{"compound": "CN3Zr6", "space_group": "C2", "method": "r2SCAN meta-GGA", "ρ [g/cm^3]": 6.683, "average distance from each atom to its closest neighbor [Å]": 2.260, "lattice parameter a [Å]": 5.629, "lattice parameter b [Å]": 9.938, "lattice constant c [Å]": 5.628, "β (conventional cell) [°]": 108.3}
{"compound": "Ga5Sb3Se3", "space_group": "Pmm2", "method": "HSE06 hybrid DFT", "ρ [g/cm^3]": 5.065, "average distance from each atom to its closest neighbor [Å]": 2.480, "lattice parameter a [Å]": 4.166, "lattice parameter b [Å]": 12.43, "lattice constant c [Å]": 6.017, "avg. distance from Sb to its 4 NNs [Å]": 2.632}
{"compound": "Co3HgZn2Zr3", "space_group": "Amm2", "method": "DFT (PBEsol)", "ρ [g/cm^3]": 9.281, "average distance from each atom to its closest neighbor [Å]": 2.511, "lattice parameter a [Å]": 3.340, "lattice parameter b [Å]": 12.13, "lattice constant c [Å]": 6.907, "avg. distance from Zn to its 12 NNs [Å]": 2.810}
{"compound": "Al2Cu2Te6Zn", "space_group": "P1", "method": "r2SCAN meta-GGA", "ρ [g/cm^3]": 5.297, "average distance from each atom to its closest neighbor [Å]": 2.573, "lattice parameter a [Å]": 7.265, "lattice parameter b [Å]": 7.272, "lattice constant c [Å]": 8.043, "avg. distance from Zn to its 4 NNs [Å]": 2.644}
{"compound": "LiY", "space_group": "Cmmm", "method": "DFT (PBEsol)", "ρ [g/cm^3]": 3.188, "average distance from each atom to its closest neighbor [Å]": 3.188, "avg. distance from Li to its 12 NNs [Å]": 3.353, "avg. distance from Y to its 12 NNs [Å]": 3.353}
{"compound": "Sc5Sb4S", "space_group": "Immm", "method": "r2SCAN meta-GGA", "ρ [g/cm^3]": 5.146, "average distance from each atom to its closest neighbor [Å]": 2.844, "lattice parameter a [Å]": 4.046, "lattice parameter b [Å]": 5.798, "lattice constant c [Å]": 20.46, "avg. distance from Sb to its 6 NNs [Å]": 2.911}
{"compound": "MgZnC2N4", "space_group": "P2/m", "method": "HSE06 hybrid DFT", "ρ [g/cm^3]": 3.252, "average distance from each atom to its closest neighbor [Å]": 1.464, "avg. distance from Mg to its 6 NNs [Å]": 2.194, "avg. distance from Zn to its 6 NNs [Å]": 2.197}
{"compound": "Cs2Ga2OP2", "space_group": "C2/m", "method": "r2SCAN meta-GGA", "ρ [g/cm^3]": 4.561, "average distance from each atom to its closest neighbor [Å]": 2.415, "lattice parameter a [Å]": 12.12, "lattice parameter b [Å]": 3.984, "lattice constant c [Å]": 8.447, "β (conventional cell) [°]": 120.4}
{"compound": "Ru8SiGe7", "space_group": "R3", "method": "HSE06 hybrid DFT", "ρ [g/cm^3]": 10.04, "average distance from each atom to its closest neighbor [Å]": 2.427, "lattice parameter a [Å]": 6.816, "lattice constant c [Å]": 16.59, "avg. distance from Si to its 13 NNs [Å]": 2.759, "avg. distance from Ge to its 13 NNs [Å]": 2.775}
{"compound": "CsHg2Se4Tl", "space_group": "I222", "method": "r2SCAN meta-GGA", "ρ [g/cm^3]": 6.191, "average distance from each atom to its closest neighbor [Å]": 2.661, "lattice parameter a [Å]": 6.986, "lattice parameter b [Å]": 8.589, "lattice constant c [Å]": 9.426, "avg. distance from Se to its 2 NNs [Å]": 2.583}
{"compound": "As2SSe3Sr", "space_group": "P1", "method": "r2SCAN meta-GGA", "ρ [g/cm^3]": 4.151, "average distance from each atom to its closest neighbor [Å]": 2.418, "lattice parameter a [Å]": 5.776, "lattice parameter b [Å]": 6.132, "lattice constant c [Å]": 6.267, "mean nearest-neighbour (NN) separation for sulfur [Å]": 2.193}
{"compound": "CGe", "space_group": "P42/mnm", "method": "r2SCAN meta-GGA", "ρ [g/cm^3]": 5.611, "average distance from each atom to its closest neighbor [Å]": 1.953, "lattice parameter a [Å]": 5.575, "lattice constant c [Å]": 3.224, "avg. distance from Ge to its 4 NNs [Å]": 1.980}
{"compound": "LuAlTa2O8", "space_group": "P2", "method": "r2SCAN meta-GGA", "ρ [g/cm^3]": 8.448, "average distance from each atom to its closest neighbor [Å]": 1.936, "lattice parameter a [Å]": 4.748, "lattice parameter b [Å]": 5.648, "lattice constant c [Å]": 5.072, "β (conventional cell) [°]": 90.96}
{"compound": "Hg4Mg2S2Se3Te", "space_group": "P1", "method": "HSE06 hybrid DFT", "ρ [g/cm^3]": 6.305, "average distance from each atom to its closest neighbor [Å]": 2.552, "lattice parameter a [Å]": 7.429, "lattice parameter b [Å]": 7.432, "lattice constant c [Å]": 7.433, "avg. distance from Te to its 4 NNs [Å]": 2.786}
{"compound": "Sc8Ni6InSn", "space_group": "P2/m", "method": "r2SCAN meta-GGA", "ρ [g/cm^3]": 5.682, "average distance from each atom to its closest neighbor [Å]": 2.702, "β (conventional cell) [°]": 109.6, "avg. distance from In to its 14 NNs [Å]": 3.036, "avg. distance from Sn to its 14 NNs [Å]": 3.044}
{"compound": "Fe2MnNi4Pt", "space_group": "Amm2", "method": "r2SCAN meta-GGA", "ρ [g/cm^3]": 10.30, "average distance from each atom to its closest neighbor [Å]": 2.531, "lattice parameter a [Å]": 3.500, "lattice parameter b [Å]": 5.256, "lattice constant c [Å]": 10.46, "avg. distance from Mn to its 12 NNs [Å]": 2.580}